the reaction Ru(Me-amd)2(CO)2* + O* → Ru(CH3NC(CH3)NCH2)(Me-amd)(CO)2* + OH* on Ru(10-15) (Me-amd: N,N'-dimethylacetamidinate) was studied in optB88-vdW//rev-vdW-DF2 (remark: this method puts whole depositions too far uphill), where its surface reaction energy ΔE, each adsorbate in its own cell equals 0.13 eV.
Within B2GP-PLYP-D3(BJ)//ωB97X-D3(BJ), gaseous MoH2⁻ (sextet, anion of: molybdenum dihydride) (remark: the quartet is spin-contaminated, so the true gap may differ much) is found to have a relative electronic energy of the quartet state (sextet = 0) of 0.58 eV.
Within LAK on r²SCAN geometries, an O atom (bonded to 2 In and 1 Ga; 3.69 Å from the defect) at an O vacancy holding one H (charge -1; as H on metal; the missing O was bonded to 2 Ga and 1 Zn; nearest metals Ga at 1.4 Å, Ga at 1.4 Å, Zn at 1.9 Å, Ga at 3.8 Å and In at 3.8 Å) in amorphous InGaZnO4 of low density (5.24 g/cm³) (remark: such values missed their lab check; a learned potential made the glass; metals trap two of the electrons, and in HSE06 such forms are almost never as stable as charge +1) is found to have a ¹⁷O quadrupolar coupling constant C_Q of 4.78 MHz.
Within transition-state theory on optB88-vdW//r²SCAN+rVV10, the reaction HfCp2Me2 → Hf(C5H5)2Me* + Me* (HfCp2Me2 = bis(cyclopentadienyl)dimethylhafnium) at a full inhibitor layer of 3-hexyne (bound by hexyne → C6H9* + ½ H2; 3.4 per nm²), less one molecule per cell, on bare W(110) (1.48 nm² cell, gas at 10 Pa) (remark: not checked against measurements; from a constrained structure, not a true saddle; with estimated vibrations) is found to have an activation energy of the reaction from the adsorbed state, from the local Arrhenius slope at 250 °C of 2.99 eV, a log k (base 10, k in s⁻¹) for the surface reaction from the adsorbed state at 250 °C of -18.8 and a log10(r_fwd / s⁻¹) per site at 250 °C, reverse reaction neglected of -24.5.
the vanadium–tellurium neutral-atom pair in isolation (lowest state found, impact parameter b = 0, vs. Ecm) was studied in scalar-relativistic MP2 (remark: not checked against measurements), where its r_min at 1 eV equals 1.876 Å, its r_min at 3 eV equals 1.798 Å, its r_min at 10 eV equals 1.633 Å, its r_min at 30 eV equals 1.410 Å, its r_min at 100 eV equals 1.129 Å and its r_min at 300 eV equals 0.863 Å.
An O atom (neighbours Ga at 1.84 Å (which has 4 O), Ga at 1.84 Å (4 O), Zn at 2.05 Å (4 O); 2.13 Å from the defect) at an O vacancy (charge +2; the missing O was bonded to 1 Ga and 2 Zn; nearest metals Ga at 1.9 Å, Zn at 2.9 Å, Ga at 2.9 Å, Zn at 3.0 Å and Zn at 3.1 Å) in amorphous Ga-Zn oxide (Ga:Zn = 2:1) was studied in r²SCAN ΔSCF (remark: not checked against measurements; a learned potential made the glass; without the cell's charged background, about 0.2 eV higher per unit of positive charge), where its O 1s core-level shift (CLS) from the mean O binding energy in the pristine film equals 0.26 eV.
Dissolved Ni in TiB2 (P6/mmm) (rich limits set by the pure elements or spontaneous vacancies, ignoring other compounds) was studied in RPBE on r²SCAN geometries (remark: not checked against measurements; may not be converged with the cell's size; this route is in doubt), where its Q_int (equilibrium, Ti-rich, from the most stable site) equals 5.86 eV and its Q_int (equilibrium, B-rich, from the most stable site) equals 6.01 eV.
BLuPt2 (P6222) (geometry optimized at the r²SCAN level) was studied in r²SCAN + Boltzmann transport with a constant mean free path (remark: this method missed its lab check; the mean Hall coefficient's sign depends on the scattering that is assumed), where its low-field Hall coefficient R0 for H ∥ a at T = 295 K equals 23.7 ×10⁻¹⁰ m³/C, its normal Hall coefficient at 295 K in a weak magnetic field parallel to c (negative for n-type conduction) equals 13.7 ×10⁻¹⁰ m³/C and its ordinary RH at 295 K (low-field limit, directional average, negative if electron-like) equals 20.4 ×10⁻¹⁰ m³/C.
Within scalar-relativistic LDA, an isolated pair of neutral Nb and Pd atoms (lowest electronic state found, head-on collision, by centre-of-mass energy) (remark: not checked against measurements) is found to have a r_min at 1 eV of 1.712 Å, a r_min at 3 eV of 1.656 Å, a r_min at 10 eV of 1.530 Å, a r_min at 30 eV of 1.357 Å, a r_min at 100 eV of 1.127 Å and a r_min at 300 eV of 0.909 Å.
the gas-phase reaction WCl5 + SiH(OSiH3)3 → W(Si(OSiH3)3)Cl4 + HCl (second reactant: a molecular model of a hydride; surface modeled: silica) was studied in ωB97X-D3(BJ) (remark: another of the model's groups binds in the highest saddle, which may lie too low), where its doublet TS entropy relative to isolated reactants (T = 298 K, p = 1 bar) equals -199.6 J/(mol K) and its ΔZPE‡ (doublet, relative to separated reactants) equals -1.1 kJ mol⁻¹.
Within HSE, H_i near the SiO2/Si0.75Ge0.25(001) interface, Si0.75Ge0.25 strained to Si (within amorphous SiO2, 5.6 Å off interface 1, attached to 1 O in charge state q = +1, to 1 Si in charge state q = -1) (remark: one site in one model; a metastable level; its depth differs with its charge; this method missed its lab check) is found to have a (0/-1) charge transition level above the VBM of Si0.75Ge0.25 of 0.05 eV, a trap level (0/-1) below EC of Si0.75Ge0.25 of 0.86 eV, a defect level (0/-1) above EV of a-SiO2 of 4.12 eV and a (0/-1) charge transition level below the CBM of amorphous SiO2 of 3.35 eV.
polar o-Hf0.5Zr0.5O2 with 3.12% of the cations replaced by Co and 1.56% of the O sites left vacant as compensation (zero external stress, single Zr16Hf15CoO63 SQS cell, concerted ferroelectric switching via tetragonal geometry) was studied in r²SCAN (remark: not checked against measurements), where its energy barrier to polarisation reversal, ΔEb equals 48.5 meV per formula unit, its E_reversed − E_initial (dopants fixed in place) equals 10.6 meV per formula unit and its half the switched polarization along c equals 47.8 μC cm⁻².
SF4 adsorbed on Si(100)-(2×1), with one OH and one H on each dimer, and every OH on the same side of the row (coverage 0.85 per nm², intact) was studied in r²SCAN+rVV10 (remark: at best metastable, as a reacted form is lower in r2SCAN+rVV10), where its substrate deformation energy E_def,sub equals 0.10 eV, its E(adsorbate in adsorbed geometry) − E(relaxed free adsorbate) equals 0.09 eV, its adsorbate-surface interaction energy E_int at the adsorbed geometry equals -0.71 eV, its dispersion component of the adsorption energy from the nonlocal correlation functional equals -0.22 eV, its change in zero-point energy upon adsorption equals 0.01 eV and its highest harmonic vibrational frequency of the adsorbate equals 842 cm^-1.
wurtzite-structure Al0.75Sc0.25N with 18.8% cation-site occupancy by zirconium and 6.25% charge-compensating metal-site vacancies (fully relaxed, single Al24Sc12Zr9N48 SQS) was studied in GGA-PBEsol (remark: not checked against measurements), where its lattice constant a equals 3.441 Å and its c-axis lattice constant equals 4.597 Å.
A tin vacancy defect (VSn) in rutile tin dioxide (P42/mnm) (charge -2, spin 1, about Ci symmetry, nucleus: Sn with 6 O at 2.04 to 2.07 Å, 3.96 Å from the atom with the most spin, mean of 2 alike) was studied in r²SCAN on HSE06 geometries (remark: this charge is never the stable one), where its atomic spin population (Voronoi partitioning) equals 0.000 electrons.
Within LDA, Zn-substituted perovskite SrTiO3 (1 Zn on Sr sites per 8 formula units) (stress-free, space group Amm2, pseudocubic axes a ≤ b ≤ c, single domain at 0 K and fixed strain) (remark: the same calculation in r2SCAN+rVV10 missed its lab check; the cell is polar, so this may be a frozen ferroelectric's response; omits the quantum motion that keeps real SrTiO3 non-polar) is found to have a large-signal εr (E ∥ a, ±1 MV/cm) of 115, a field-induced polarization along a at 1 MV/cm of 10.08 μC cm⁻² and a dielectric energy density under a field of 1 MV/cm applied along a of 4.56 J/cm³.
Within HSE06 on r²SCAN geometries, interstitial He at the I2 stacking fault on (0001) in CdS (cadmium sulphide) (P63mc) (q = 0) (remark: not checked against measurements) is found to have a segregation energy at the lowest-energy site in the fault (negative = bound) of 0.134 eV and a segregation energy at the lowest-energy site near the fault (negative = bound) of -0.001 eV.
Within harmonic transition-state theory on RPBE//rev-vdW-DF2, the surface reaction Al(C2H5)3Cl(ads) + Ti(CH3)Cl2(ads) → Al(C2H5)2Cl(ads) + Ti(C2H5)(CH3)Cl2(ads) on Al-terminated Al3Ti(110) (remark: the saddle is only one stage's, and another may be higher; the barrier may be too low, as DFT didn't follow the whole path; DFT didn't follow the whole path) is found to have a lg(kf/s⁻¹) at 200 °C, site-normalised, unit coverages of 2.1, a lg(kf/s⁻¹) at 300 °C, site-normalised, unit coverages of 3.7, a lg(kf/s⁻¹) at 400 °C, site-normalised, unit coverages of 4.9 and a log10 of the reverse rate coefficient in s⁻¹ per surface site at 300 °C, for unit coverages of the reacting species of 3.5.
splitting of Al(CH3)2Cl* into co-products Al(CH3)Cl* and CH3* on the (111) face of rhodium was studied in harmonic transition-state theory on optB88-vdW//rev-vdW-DF2 (remark: the same calculation in rev-vdW-DF2 missed its lab check on barriers; it probably has a faster way to split), where its base-10 logarithm of the forward reaction rate constant in s⁻¹ at 200 °C equals 12.2, its base-10 logarithm of the forward reaction rate constant in s⁻¹ at 300 °C equals 12.2, its base-10 logarithm of the forward reaction rate constant in s⁻¹ at 400 °C equals 12.3, its log10 of the reverse rate coefficient in s⁻¹ per surface site at 300 °C, for unit coverages of the reacting species equals 9.2 and its log10 of the reactive sticking probability at 300 °C equals 0.0.
Bis(acetylacetonato)dicarbonylruthenium adsorbed on a full inhibitor layer of (dimethylamino)trimethylsilane (bound by SiMe3(NMe2) + H* → SiC3H9* + C2H7N; 2.8 per nm²), less one molecule per cell, on amorphous SiO2 surface with an OH density of 4.1 nm⁻² (slab cell with a surface area of 1.45 nm²) was studied in transition-state theory on rev-vdW-DF2//r²SCAN+rVV10 (remark: not checked against measurements; crowded by its periodic images; one patch of a glass that a learned potential made; the slab has a lower form; with estimated vibrations), where its log10(k_des/s⁻¹) for molecular desorption at 150 °C equals 12.6.
Interstitial Mo in hexagonal La2O3 (P-3m1) was studied in r²SCAN with HSE06 band edges (remark: a lower state may be missing; less sure for a partly filled d or f shell; r2SCAN misplaces the host's 4f levels; the host's gap may be too narrow), where its E(+/0) - E_VBM equals 3.94 eV and its E_CBM - E(+/0) equals 1.34 eV.
A C atom (bonded to 2 H and 2 C) of intact adsorbed EtCOOH on bare Cu(111) (coverage 1.14 per nm²) was studied in PBEsol ΔSCF on r²SCAN+rVV10 geometries (remark: not checked against measurements; the hole is probably overscreened in this small cell; a charge-transfer final state, so the main line may lie higher), where its core-level C 1s binding-energy shift (relative to C bonded to 2 H and 2 C in gaseous EtCOOH, after adding the adsorbate-free surface's work function) equals -0.40 eV.
Within rev-vdW-DF2, CHOH on the mixed cobalt/silicon-terminated CoSi (100) surface is found to have a nearest-neighbour C_ads–Si_surf distance of 1.87 Å, a nearest-neighbour C_ads–Co_surf distance of 1.99 Å, an internal C-H bond length of the adsorbate of 1.10 Å, an internal C-O bond length of the adsorbate of 1.39 Å and an internal O-H bond length of the adsorbate of 0.99 Å.
the selenium–rhodium neutral-atom pair in isolation (pair energy minus the sum of the isolated-atom energies, lowest state found) was studied in scalar-relativistic ωB97M-V (remark: not checked against measurements), where its two-body interaction energy at 0.3 Å separation equals 9457.8 eV, its two-body interaction energy at 0.35 Å separation equals 6316.1 eV, its two-body interaction energy at 0.4 Å separation equals 4431.8 eV, its two-body interaction energy at 0.45 Å separation equals 3192.6 eV, its two-body interaction energy at 0.5 Å separation equals 2270.4 eV and its two-body interaction energy at 0.6 Å separation equals 1221.0 eV.
Within PW6B95-D3(BJ)//ωB97X-D3(BJ), the gas-phase protolysis RuCp2 + CH3OH → Ru(CH3O)Cp + CpH (remark: the same calculation in ωB97M-V missed its lab check on activation energies; the saddle lies below the separated products) is found to have an enthalpy of activation at 298 K (singlet pathway, from separated reactants) of 203.2 kJ mol⁻¹.
Within transition-state theory on ωB97M-V//PBE0-D3(BJ), the gas-phase reaction SiH3(OSiH3) → SiH2 + SiH3(OH) (remark: not checked against measurements) is found to have a log10 k∞ (s⁻¹) at 200 °C of -23.6, a log10 k∞ (s⁻¹) at 300 °C of -17.0 and a log10 k∞ (s⁻¹) at 400 °C of -12.3.
1,2,4-triazole adsorbed on amorphous HfO2 with 6.7 OH per nm² (molecularly adsorbed at 0.84 per nm²) was studied in RPBE-D3//r²SCAN+rVV10 (remark: not checked against measurements; one small patch, and a learned potential made the glass), where its adsorption energy (negative if bound) equals -1.30 eV.
Within PBE0-D3(BJ)/SMD//B3LYP-D4, the aqueous cleavage of the Si-Si bond of SiH-Si under the dimer of a nine-atom cage cut from Si(100) and capped with H (a cluster model of silicon) by HF2⁻ (3 further explicit waters, etchant at 1 mol/L, direct path with no adduct) (remark: this method missed its lab check; the change with temperature is unreliable; a lower path may exist) is found to have a log10 of the Eyring rate constant per bond (s⁻¹) at 80 °C and 1 M etchant of -6.0.
Co substituting for Si at the coincidence interface of Si-terminated CoSi2(111) with bcc Ta(110) (one antisite atom in 1.22 nm², cells matched 5:8 at the surfaces, in-plane twist 24.7°, Ta strains 0.5% and -1.5%) was studied in r²SCAN (remark: this method missed its lab check; an idealized interface, with no sites tried inside the Ta; the conductor would break within itself first), where its Rice–Wang ΔW_sep per antisite atom, antisite on the CoSi2 fracture surface (negative = embrittling) equals -0.12 eV and its ΔW_sep, antisite on the CoSi2 fracture surface, per unit area equals -0.02 J m-2.
Within r²SCAN+rVV10, a free-standing (011) film of 8 cation layers cut from monoclinic (P21/c) ZrO2 (at -3% biaxial strain, bare) (remark: this method missed its lab check) is found to have a percent change in the distance between cation planes 1 and 2 with respect to the bulk (counting inward from each surface and averaging the two) of -6.5 %, a percent change in the distance between cation planes 2 and 3 with respect to the bulk (counting inward from each surface and averaging the two) of -0.2 %, a percent change in the distance between cation planes 3 and 4 with respect to the bulk (counting inward from each surface and averaging the two) of 1.3 % and a percent change in the distance between cation planes 4 and 5 with respect to the bulk (counting inward from each surface and averaging the two) of -0.2 %.
Within binary-encounter-Bethe (BEB) theory on Hartree-Fock orbitals with an ωB97M-V threshold, gaseous SeH(SMe) (name: hydrido(methanethiolato)selenium) (remark: not checked against measurements) is found to have a kiz (Maxwellian, Te = 2 eV) of 5.1e-16 m³/s, a kiz (Maxwellian, Te = 3 eV) of 3.5e-15 m³/s, a kiz (Maxwellian, Te = 5 eV) of 2e-14 m³/s and a kiz (Maxwellian, Te = 10 eV) of 9.1e-14 m³/s.
Within r²SCAN+rVV10, isolated yttrium adatom on an unsupported 2H-MoSe2 monolayer (remark: the same atoms are lower as another defect; not checked against measurements) is found to have a ΔHf for q = 0 with hcp Y as the reservoir of 2.13 eV.